Simulation summary

1. unsupported (110) nanosheet comprising 2 cationic layers of orthorhombic Pbcn-ZrO2, indexed on a 5.0 × 5.6 × 5.2 Å cell, bare, held to its symmetry: PBEsol on r2SCAN+rVV10 geometries (remark: not checked against measurements) bulk energy of the parent phase with respect to monoclinic P21/c bulk 159.5 meV per cation
2. gas-phase reaction Se(NHtBu)2 → Se(NHtBu) + NHtBu: a collision-limit estimate on CCSD(T)//PBE0-D3(BJ) (remark: not checked against measurements) upper-bound log10 k(p→∞) at 200 °C, with k in s⁻¹ -2.1, upper-bound log10 k(p→∞) at 300 °C, with k in s⁻¹ 2.0, upper-bound log10 k(p→∞) at 400 °C, with k in s⁻¹ 4.8
3. a single Cu adatom on Mo(110) with Au in a quarter of its top layer: r2SCAN+rVV10 (remark: the added element's arrangement is assumed) ΔE for adatom–surface atom exchange -0.391 eV
4. gas-phase reaction GaMe3(py) → GaMe3 + pyridine, py: pyridine: a collision-limit estimate on PBE0-D3(BJ) (remark: not checked against measurements) upper-bound log10 k(p→∞) at 200 °C, with k in s⁻¹ 9.9, upper-bound log10 k(p→∞) at 300 °C, with k in s⁻¹ 11.3, upper-bound log10 k(p→∞) at 400 °C, with k in s⁻¹ 12.2
5. a-In-Ga-O (cation ratio In:Ga = 3:1), Ga atom (bonded to 5 O; 2.96 Å from the defect) at an O vacancy (charge 0; the missing O was bonded to 2 In and 1 Ga; nearest metals Ga at 1.6 Å, In at 2.0 Å, In at 2.2 Å, Ga at 3.0 Å and In at 3.5 Å): LAK on r2SCAN geometries (remark: such values missed their lab check; a learned potential made the glass) ⁷¹Ga quadrupolar coupling constant C_Q 11.9 MHz
6. unsupported (011) nanosheet comprising 8 cationic layers of orthorhombic Pca21-HfO2, polar axis c, at -1.5% biaxial strain, with 1 × (OH⁻ added on the positive face and H⁺ added on the negative face) per 36 Å² cell: r2SCAN on r2SCAN+rVV10 geometries (remark: not checked against measurements) surface energy per unit area (mean of both faces, relative to the equally strained crystal and free H2O at 0 K) 1.22 J/m², energy relative to the bulk monoclinic (P21/c) phase without strain and free H2O at 0 K 430.4 meV per cation, ΔE_bulk of the parent crystal at the same strain vs. the strain-free m-phase (P21/c) 87.2 meV per cation
7. α-Al, N_i migration, path: the lowest for long-range travel: PBEsol (remark: this method missed its lab check) lowest eigenvalue of the saddle-point elastic dipole tensor relative to the orientation-averaged ground state (positive for lattice expansion) -3.6 eV, intermediate principal value of the saddle-point elastic dipole tensor relative to the orientation-averaged ground state (positive = expansive) 1.1 eV, maximum eigenvalue of the elastic dipole difference P_saddle − ⟨Pgs⟩, with ⟨ ⟩ the average over orientations (positive = expansive) 1.5 eV
8. adsorbate-free GaN(10-10) with one Al incorporated in the top layer at the closest like site not bonded to the reaction center, reaction NH3(g) → NH2* + H* (dissociative adsorption; NH2 goes to the Ga atom and H to the N atom) at two bonded surface atoms (bare Ga and bare N), 1.32 nm² cell: RPBE//r2SCAN+rVV10 (remark: not checked against measurements) energy change on going from the separated reactants to the product -1.52 eV
9. gas-phase dissociative ionization e⁻ + ZrF4(OMe2) → ZrF3(OMe2) + F⁺ + 2 e⁻: ωB97M-V//ωB97X-D3(BJ) (remark: not checked against measurements) thermochemical threshold Eth(0 K) 24.21 eV
10. electron ionization of gaseous CoS with loss of a neutral sulfur atom to leave Co⁺ + 2e⁻: CCSD(T)//ωB97X-D3(BJ) (remark: not checked against measurements; a large triples correction) thermochemical threshold Eth(0 K) 11.22 eV
11. the MnP-type NiSi(010) / 7 atomic planes of N-terminated rock-salt TiN(111) / bcc W(110) junction, listed from the bottom up, matched at 4:15:16 surface cells, strained by up to 4.1%, close-packed rows parallel: r2SCAN (remark: an idealized interface; a lower structure may exist) sum of net atomic Bader charges in the bottom NiSi per unit area 7.5 e/nm², net charge per unit area of the TiN from Bader analysis -18.3 e/nm², Q_Bader/A of the upper W 10.8 e/nm²
12. diamond cubic Si (space group Fd-3m), Cu on Si's site, charge -2, spin 1/2, about Cs symmetry, nucleus: Cu with 4 Si at 2.27 to 2.31 Å, part of the defect, 2.31 Å from the atom with the most spin: PBEsol on HSE06 geometries (remark: transition-metal guests' couplings missed their lab check; much of the isotropic part may be the PAW potential's error; the orbital term is left out, and may be large) isotropic ⁶³Cu HFCC -5.96 MHz
13. a-Al2SiO5, reaction Si-O + H2O → Si-OH + H-O of one molecule with one Si-O bond, mean over 3 typical bonds: r2SCAN on r2SCAN+rVV10 geometries (remark: the same calculation in r2SCAN+rVV10 missed its lab check on reaction energies; a learned potential made the glass; the search is unsure in glasses with a metal; at some sites the attacked bond doesn't fully break) reaction energy relative to the gas-phase molecule and the pristine glass (negative = exothermic) 0.88 eV
14. non-crystalline In–Ga–Zn oxide with [In]:[Ga]:[Zn] = 2:1:1, In atom (with a share of the trapped electrons; neighbours O at 2.10, 2.11, 2.13 and 2.54 Å; nearest metal In at 2.98 Å; 1.7 Å from the defect) at an O vacancy (charge 0; the missing O was bonded to 4 In; nearest metals In at 1.7 Å, In at 1.9 Å, In at 2.4 Å, In at 2.7 Å and In at 3.6 Å): LAK ΔSCF on r2SCAN geometries (remark: not checked against measurements; a learned potential made the glass) In 3d core-level shift (CLS) from the mean In binding energy in the pristine film -0.36 eV
15. bare TiSi2(001) in the C54 phase, RuO4 adsorbed, 1.57 nm² cell: optB88-vdW//r2SCAN+rVV10 (remark: not checked against measurements; includes a rearrangement of the surface; the adsorbed molecule has a nearly broken bond; the slab has a lower form) energy change on adsorption of the intact molecule (negative if bound) -6.94 eV
16. bixbyite In2O3 (space group Ia-3), B interstitial, charge +3, no free-carrier scattering, 1e20 defects/cm³, 300 K, relaxation-time approximation: PBEsol (partly with r2SCAN force constants) + T-matrix and Boltzmann transport (remark: the same calculation in r2SCAN missed its lab check on dopants that give free carriers; the defect's scattering is probably a little low) frequency below which phonons carry 50% of the heat 1.2 THz, phonon mean free path ℓ at which the normalised accumulated κ is 50% 180 nm
17. CuAu-I ordered In0.5Ga0.5As, native As interstitial, In and Ga in alternate (001) planes (the real alloy is mostly random), charge +1: r2SCAN (remark: such values missed their lab check, which had only other elements; one k-point can split like atoms by about 0.3 eV) Ga 2p initial-state CLS (binding-energy scale, perfect-crystal reference) of one atom at a distance of 4.4 Å from the defect centre 0.03 eV, initial-state In 3d core-level binding-energy shift relative to the perfect crystal (single atom 4.5 Å from the defect center, lower value of the 2 inequivalent sites at that distance) 0.23 eV, initial-state chemical shift of the indium 3d binding energy, referenced to the perfect lattice, for the atom with the higher value of 2 distinct kinds lying 4.5 Å from the centre of the defect 0.37 eV, Ga 2p initial-state CLS (binding-energy scale, perfect-crystal reference) of one atom at a distance of 4.5 Å from the defect centre 0.16 eV
18. sapphire (Al2O3), vanadium atom occupying an Al lattice site: r2SCAN m_loc(V), q = -1, PAW-sphere projection 2.62 μB
19. BaRhGe3 (barium rhodium germanide) (space group I4mm), r2SCAN structure: PBEsol + Boltzmann transport with a constant mean free path (remark: the same calculation in r2SCAN missed its lab check) 295 K Hall concentration (unsigned, from the mean Hall coefficient) 18.1 ×10²² cm⁻³, Hall mobility at 295 K normalized to a 1 nm mean free path 0.172 cm²/Vs
20. zincblende InP, In-site vacancy, net spin 1 μB at charge -2 and 0 μB at charge -3: HISS + one-dimensional multiphonon theory with HSE06 coupling (remark: such values missed their lab check badly, and real capture can be far faster) direct non-radiative multiphonon capture cross-section for electrons at 300 K, defect initially in charge state -2 1.4e-17 cm²
21. bare TiN(100), reaction Ru(EtCp)2 → C14H17Ru* + H* (by C-H scission, on the surface's metal atoms; Ru(EtCp)2 = bis(ethylcyclopentadienyl)ruthenium) at a full inhibitor layer of butanal (bound by butanal → C4H7O* + ½ H2; 5.6 per nm²), 1.78 nm² cell: rev-vdW-DF2//r2SCAN+rVV10 (remark: not checked against measurements; a higher saddle may lie on the way; an unconfirmed saddle) transition-state energy referenced to the reactants at infinite separation 2.71 eV, ETS − EIS, with the adsorbed state as initial state (IS) 3.39 eV, transition-state energy difference between the inhibited and uninhibited surfaces (inhibited − uninhibited, each at its best site) 2.23 eV
22. amorphous InGaZnO4 with 6.9 OH/nm², reaction [C4H9S]* + Hf(NMe2)4 → NMe2* + [C4H9S]Hf(NMe2)3 (Hf(NMe2)4 = tetrakis(dimethylamido)hafnium) at a full inhibitor layer of butanethiol (bound by BuSH + OH* → C4H9S* + H2O; 5.2 per nm²), 1.16 nm² cell: optB88-vdW//r2SCAN+rVV10 (remark: not checked against measurements; one patch of a glass that a learned potential made; the separated products may be too high; the slab has a lower form) overall energy change of reaction from isolated reactants to isolated products 1.10 eV
23. non-crystalline In–Ga–Zn oxide with [In]:[Ga]:[Zn] = 5:1:3, O atom (bonded to 1 In, 1 Ga and 2 Zn; 2.61 Å from the defect) at an O vacancy holding two H (charge 0; as two H on metals; the missing O was bonded to 3 In and 1 Ga; nearest metals Ga at 1.9 Å, In at 2.3 Å, In at 2.3 Å, In at 2.4 Å and In at 3.5 Å): r2SCAN (remark: such values missed their lab check; a learned potential made the glass) ¹⁷O quadrupole coupling C_Q (eQV_zz/h) 3.30 MHz, quadrupolar asymmetry parameter ηQ 0.68
24. perovskite-phase CaTiO3 with 1 yttrium substituted for titanium and 1 hydrogen interstitial for every 8 formula units, lowest arrangement found, stress-free, space group P1: r2SCAN+rVV10 (remark: not checked against measurements) maximum displacement d_max of O from its ideal site 0.77 Å, mean bond distance around H 0.994 Å, shortest H–X bond (X = any bonded atom) 0.994 Å, H effective coordination number 1
25. wurtzite AlN with Zn on 16.7% of the cation sites and Si on 16.7% of the cation sites, (0001) film at -1% biaxial strain, one quasi-random Al32Zn8Si8N48 cell, single domain: LDA (remark: not checked against measurements) elastic constant C11 397 GPa, elastic constant C12 156 GPa, elastic constant C13 115 GPa, elastic constant C33 410 GPa, elastic constant C44 102 GPa
26. Ge(111) surface with each topmost Ge atom bonded to one H atom, etch step (*Ge)3GeH + CF2(g) → (*Ge)2GeH-CF2-*Ge (CF2 inserting into the Ge-Ge back bond), 1.25 nm² cell: HSE06-D3(BJ)//r2SCAN+rVV10 (remark: its k-points omit Γ, so the gap may be too wide) computed gap between the highest occupied and lowest unoccupied levels of the thin slab before reaction, including surface states 1.82 eV, pre-reaction highest occupied energy level of the slab with respect to vacuum -4.86 eV, E_LUMO − E_vac of the slab before reaction -3.04 eV, computed energy gap Eg of the thin slab with its surface states at the transition state 1.55 eV, computed band gap of the thin slab with adsorbed products, including surface states 1.90 eV
27. oxygen vacancy in amorphous Ga–Zn–O (Ga:Zn = 1:1), 162-atom sample no. 6, Fermi level at the conduction band minimum, against ½O2: DD-PBE0 (remark: a learned potential made the glass; not checked against measurements) lowest defect formation energy over all sites, charge state +2 4.62 eV, lowest defect formation energy over all sites, charge state 0 2.90 eV
28. wurtzite-structure GaN containing 8.33 at.% magnesium and 8.33 at.% silicon relative to total cations, stress-free, one quasi-random Ga40Mg4Si4N48 cell, uniform polarization reversal through the layered hexagonal structure: r2SCAN (remark: not checked against measurements) ferroelectric switching energy barrier 448.3 meV per formula unit, ΔE(reversed − initial), same dopant site occupancy 2.2 meV per formula unit, spontaneous polarisation along c, taken as half the switched charge 134.3 μC/cm2
29. gaseous SeS, name: selenium monosulfide: ωB97M-V without VV10//ωB97X-D3(BJ) permanent electric dipole moment 0.71 D
30. wurtzite CdSe (space group P63mc), Ta atom occupying a Cd lattice site: r2SCAN+rVV10 with HSE06 band edges (remark: spin-orbit coupling matters here, and is left out; less sure for a partly filled d or f shell; an unsure finite-size correction) trap level Et − Ev (2+/3+) 0.67 eV, trap depth Ec − Et (2+/3+) 0.92 eV
31. reaction [WO4]²⁻ + H2O2 ⇌ [WO3(O2)]²⁻ + H2O in aqueous solution, ligand, in any protonation state: peroxide: r2SCAN-D4/SMD//B3LYP-D4 with no outer waters (remark: not checked against measurements, and ωB97M-V/SMD's mean absolute error on binding constants is 8.1 log units) logarithmic equilibrium constant log K at 25 °C 4.3
32. Cu(111) (clean surface), N atom (bonded to 2 H and C, and to Cu of the surface) of intact adsorbed MeNH2, coverage 1.14 per nm²: PBEsol ΔSCF on r2SCAN+rVV10 geometries (remark: not checked against measurements) core-level N 1s binding-energy shift (relative to N bonded to 2 H and C in gaseous MeNH2, after adding the adsorbate-free surface's work function) -0.37 eV